Q: What does r²SCAN give for the dilute limit of Sn doping in CrSi (P4/nmm)?
A: The heat of solution of tin on the silicon sublattice is 2.59 eV, the Si-site substitutional solution enthalpy of Sn at solute saturation is 2.59 eV and the relaxation volume of Sn on the Si site is 10.0 Å³.